Compound & Symmetry & Functional & Computed E_gap [eV] \\
\hline
rhombohedral VSnO2 & R-3m & DFT-PBEsol & 0.0 \\